Calculated properties

At the PBE0-D3(BJ)/SMD//B3LYP-D4 with 12 explicit outer waters level, the aqueous one-electron couple [TiOCl2(OH)(H2O)2]⁻ + e⁻ ⇌ [TiCl2(OH)3(H2O)]²⁻ (remark: the method's mean absolute error on like measurements is 0.19 V) shows an E°_red (vs. SHE) of -0.62 V. At the PBEsol ΔSCF on r²SCAN geometries level, a W atom (bonded to 1 H at 1.90 Å, 1 O at 2.30 Å and 7 W at 2.63 to 3.12 Å; bonded to the added H; in the electrode's outer plane) at interstitial H (1.3 Å outside the electrode's outer plane) in a stack of (010)-oriented monoclinic HfO2 between (110)-oriented tungsten electrodes with an additional 5.6 oxygen atoms per square nanometre (remark: atoms' shifts narrowly missed their lab check; one small model of the interface) shows a W 4f core-level shift (CLS) referenced to the same atom in the defect-free cell of 0.11 eV, an initial-state W 4f binding energy shift relative to the same atom in the defect-free structure of 0.10 eV and a final-state relaxation contribution to the W 4f BE shift vs. the same atom with no defect of 0.01 eV. According to r2SCAN meta-GGA, an O atom (bonded to 2 In and 2 Zn; 2.96 Å from the defect) at an O vacancy holding one H (charge +1; as H on metal; the missing O was bonded to 2 In and 2 Zn; nearest metals Zn at 1.9 Å, In at 2.1 Å, In at 2.2 Å, Zn at 2.3 Å and Zn at 3.0 Å) in amorphous ternary oxide containing indium and zinc in a mole ratio of 1 to 1 (remark: not checked against measurements; a learned potential made the glass; without the cell's charged background, about 0.2 eV higher per unit of positive charge; with the core hole its sign may differ) has an initial-state O 1s binding energy relative to the average for oxygen in the defect-free film of -0.20 eV and an initial-state contribution to the O 1s binding energy shift, referenced to the same atom with no defect present of 0.09 eV. According to HSE06 hybrid DFT, Al on Si's site next to Cl on C's site in 4H-SiC (P63mc) (in its lowest form at each charge) (remark: not checked against measurements) has a lowest eigenvalue of the elastic dipole tensor in charge state 0 (positive for lattice expansion) of 15.5 eV, a middle principal value of the elastic dipole tensor Pij at q = 0 (positive = expands the crystal) of 21.5 eV and an elastic dipole tensor, max. principal value (q = 0, > 0 for expansion) of 26.4 eV. At the transition-state theory on RPBE//r²SCAN+rVV10 level, the ligand transfer F* + SiCl4 → Cl* + SiFCl3, which hands Cl to a top Sc atom (originally bonded to 6 F) on sixfold-coordinated site on ScF3(100) (lateral cell area of 1.62 nm²) (remark: r2SCAN+rVV10 missed its lab check on barriers; this method's largest rise lies between other states) shows a common logarithm of the reaction frequency per free site in s⁻¹ at 150 °C, gas supplied at 1 Torr of -9.4, a common logarithm of the reaction frequency per free site in s⁻¹ at 250 °C, gas supplied at 1 Torr of -7.5 and a common logarithm of the reaction frequency per free site in s⁻¹ at 350 °C, gas supplied at 1 Torr of -6.2. According to r²SCAN+rVV10, a bilayer of α-In2Se3-type Al2Te3 (fourfold side down) with its upper layer shifted 1/6 of the cell's long diagonal from AbBcA AcCbA stacking (sites lettered from the bottom, anions in capitals, AbBcA BaAcB is at 1/3) (remark: not checked against measurements; rough, as the gap is nearly or fully closed) has a relative energy with respect to AbBcA BaAcB stacking of 48.84 meV per unit cell, an interlayer gap Δz between the interfacial atomic planes of 3.905 Å and an electrostatic potential difference (vacuum above minus vacuum below) of -2511.9 mV. At the RPBE//rev-vdW-DF2 level, the reaction RuCp2* → Ru(Cp)* + (Cp)* on Ru(0001) precovered with 3.8 CO per nm² (simulation cell of 1.59 nm² in the surface plane) (remark: the saddle is mainly another motion than the bond's breaking; the reactant is unbound in this method, so this means little) shows an activation barrier relative to the adsorbed reactant of 1.52 eV. According to ωB97M-V/SMD//B3LYP-D4 with no outer waters, [In(C2H8N2)3]3+ in water (octahedral, singlet, ligand bound by 6 amine N; ligand, in any protonation state: ethylenediamine) has an In–N(amine) Wiberg bond index of 0.36. According to r²SCAN ΔSCF, a Zn atom (neighbours O at 1.97, 2.00 and 2.15 Å; H at 1.60 Å; nearest metal Zn at 2.77 Å; 1.6 Å from the defect) at interstitial H (charge -1; as H on metal; nearest metals Zn at 1.6 Å, Zn at 1.7 Å, In at 3.1 Å, In at 3.4 Å and Zn at 3.4 Å) in amorphous In-Ga-Zn-O (In:Ga:Zn = 5:1:6) (remark: not checked against measurements; a learned potential made the glass; usually not the lowest form at this charge; includes a lasting rearrangement of the glass; without the cell's charged background, about 0.2 eV higher per unit of positive charge) has a ΔEB(Zn 2p) with respect to the pristine-film Zn average of 0.74 eV. At the transition-state theory with Eckart tunneling on r²SCAN-D4//ωB97X-D3(BJ) level, the gas-phase conversion of RuF5 to RuClF4 via protonolysis by HCl with release of HF (remark: the same calculation in ωB97M-V missed its lab check on rates; in ωB97M-V at 300 °C it's limited by collisions, so only an upper bound; overstated, as the saddle lies below the reactants) shows a log10 rate constant (cm3 molecule-1 s-1, 100 °C, high-P limit) of -9.4, a log10 rate constant (cm3 molecule-1 s-1, 200 °C, high-P limit) of -9.3, a log10 rate constant (cm3 molecule-1 s-1, 300 °C, high-P limit) of -9.3 and a log10 rate constant (cm3 molecule-1 s-1, 400 °C, high-P limit) of -9.3. At the HSE06-D3(BJ)//r²SCAN+rVV10 with a CCSD(T) cluster correction level, the reaction O-H* + ZnMe2 → O-ZnMe* + CH4 (first ligand exchange) on α-cristobalite SiO2(101) with 4.9 single silanols per nm² (1.63 nm² cell) (remark: not checked against measurements) shows an adsorption energy E_ads of the reactant (negative = exothermic) of -0.61 eV, a ΔE_rxn (separated reactants → separated products) of -1.40 eV, a reaction energy from isolated reactants to adsorbed products (before desorption) of -1.58 eV and a volatile by-product desorption energy of 0.18 eV. At the LAK ΔSCF on r²SCAN geometries level, an O atom (neighbours In at 2.11 Å (which has 5 O), In at 2.16 Å (5 O), In at 2.19 Å (6 O), In at 2.31 Å (6 O); 2.42 Å from the defect) at an O vacancy (charge 0; the missing O was bonded to 4 In; nearest metals In at 2.0 Å, In at 2.0 Å, In at 2.5 Å, In at 2.6 Å and In at 3.3 Å) in amorphous In-Zn oxide (In:Zn = 2:1) (remark: not checked against measurements; a learned potential made the glass; it may ionize in a larger cell; includes a lasting rearrangement of the glass) shows a ΔEB(O 1s) with respect to the pristine-film O average of 0.04 eV. According to r²SCAN+rVV10, Ti-substituted Hf0.5Zr0.5O2 with the tetragonal P42/nmc structure and an Ti cation fraction of 12.5% (on a (111) polar-phase template at +2% epitaxial strain, in its own energetically favored orientation, one Hf14Zr14Ti4O64 quasirandom configuration) (remark: the tetragonal cell is distorted, and is tetragonal only on average) has an O effective coordination number of 3.0 and a mean interatomic distance from O to its bonded neighbors of 2.092 Å. At the rev-vdW-DF2 level, the band of the symmetric Si-N stretch of NH bonded to two Si (mixed with the antisymmetric Si-O stretch of O bonded to C and Si; the lower in wavenumber of 2 such; one mode per cell) at the reacting site after the step N-H* + Si(nPr)(OMe)3 → N-Si(nPr)(OMe)2* + MeOH on β-Si3N4(0001) with 6.0 NH2/nm² and 6.0 NH/nm² (lateral cell size 1.5 nm²) (remark: the product may have lower forms) shows a ⟨d⟩ of the stretching bonds of 1.736 Å. At the HSE06 hybrid DFT level, an added Si atom (bonded to 4 O at 1.61 to 1.66 Å; 1.9 Å into the amorphous HfO2 from the SiO2/HfO2 interface nearest the channel's lower face) at Si on Hf's site (charge 0; 1.9 Å into the amorphous HfO2 from the SiO2/HfO2 interface nearest the channel's lower face) in a stack of HfO2/SiO2 bilayer on (001) silicon (remark: one small model of the interface; includes a wider rearrangement of the stack) shows a q_IAO(Si) in the ground state of 1.74 e. According to rev-vdW-DF2, an ordered monolayer of the sulfonic acid C4H10O3S (R-SO3H → RSO3* + H*, R = butyl, H* on a surface anion) on bare RuO2(110) (5.1 molecules per nm², 2 per cell) (remark: not checked against measurements; r2SCAN+rVV10's magnetism here may be an artefact) has a φ (uncoated substrate) of 5.68 eV. According to HSE06 hybrid DFT, N_O with added H near the a-HfO2/a-InGaZn4O7 interface (6.7 Å into the a-InGaZn4O7 from interface 1) (remark: one site in one model; the passivant doesn't stay bonded at the defect; its depth differs with its charge) has a M_tot (spin) for charge state +5 of 1 μ_B and a maximum on-site spin moment from Hirshfeld partitioning, on N, charge state +5 of 0.52 μ_B. At the r2SCAN meta-GGA level, diffusion of the N self-interstitial along the (10-13) twin boundary in WC-type TaN (remark: not checked against measurements) shows a migration activation energy Ea,m parallel to [1-210] of 1.06 eV, a migration activation energy Ea,m parallel to [30-3-2] of 4.51 eV, a migration barrier along the easiest direction, referenced to bulk of -1.64 eV and a migration barrier in the easiest direction minus the bulk's, plus the segregation energy of -6.03 eV. According to PBEsol ΔSCF on HSE06+D3(BJ) geometries, an O atom (bonded to 2 Al at 1.68 to 1.72 Å with an angle of 116°; 0.0 Å from the defect's centre; 1.5 Å into the amorphous Al2O3 from the interface) at an O dangling bond (backed by two Al) (charge -1; 1.5 Å into the amorphous Al2O3 from the interface) in a stack of amorphous Al2O3 on monolayer WSe2 (remark: atoms' shifts narrowly missed their lab check; one small model of the interface) has an O 1s core-level shift (CLS) referenced to the same atom in the defect-free cell of -3.73 eV, an initial-state O 1s binding energy shift relative to the same atom in the defect-free structure of -3.24 eV and a final-state relaxation contribution to the O 1s BE shift vs. the same atom with no defect of -0.49 eV. At the PBEsol on HSE06 geometries level, the As_Ga-Be_Ga associate in ZB GaAs (charge 0, spin 1/2, about Cs symmetry, nucleus: Ga with 4 As at 2.45 to 2.46 Å, 14.16 Å from the atom with the most spin) (remark: the isotropic part lacks core polarization) shows a Fermi contact term for ⁶⁹Ga of 43.5 MHz and an anisotropic part (A∥ − a_iso)/2 of the ⁶⁹Ga hyperfine interaction of -0.57 MHz. At the DFT-LDA level, a SnGeSSe monolayer of the SnS structure type whose top side carries Ge and S and whose bottom side carries Sn and Se (after relaxation of an initially polar structure) (remark: not checked against measurements) shows an effective charge per metal atom averaged over the polar displacement of 4.6 e. At the spin-polarized r²SCAN+rVV10 on geometries relaxed without spin level, an orthorhombic (Pca2_1) Hf0.5Zr0.5O2(001) ferroelectric capacitor with Ti-terminated TiN(111) electrodes at zero bias (abrupt-interface monodomain model, ordered alloy 8 cation planes thick, TiN (rock salt) epitaxially strained to the film, P vs. cubic fluorite, added H coverage of 1/2 per outermost cation at the upper interface, P toward the upper interface) (remark: the same calculation in HSE06 missed its lab check) shows an n-type SBH (polarization away from the interface) of 1.00 eV, an electron barrier Φe at the interface with positive bound polarization charge of 1.46 eV, a p-type Schottky barrier with polarisation pointing away from the interface of 3.63 eV and a depth of the valence-band maximum below the electrode Fermi level (P toward the interface) of 3.17 eV. At the rev-vdW-DF2 level, the band of the antisymmetric Si-C stretch of CH3 bonded to Si (mixed with the rock of CH3 bonded to Si; one mode per cell) at the reacting site after the step O-H* + SiMe3(NMe2) → O-SiMe3* + HNMe2 on OH/H-terminated Ge(100)-(2×1) (one of each per dimer, all OH on the same side of the dimer row) (lateral cell size 1.3 nm²) (remark: not checked against measurements; the product may have lower forms) shows an IIR per cell (E ⊥ surface) of 0.5 km/mol. At the r²SCAN+rVV10 level, MgCp2 adsorbed on hydroxylated monoclinic HfO2(001), with 7.6 bridging OH per nm² (molecular adsorbate, areal density 0.95 nm⁻²) (remark: partly dissociated, with a bond stretched by over 18%) shows a shortest interfacial Mg-O bond, adsorbate Mg to substrate O of 2.06 Å, a largest-magnitude change in Mg-C bond length on adsorption (signed) of 1.411 Å and a largest change in carbon-carbon bond length on adsorption of -0.015 Å.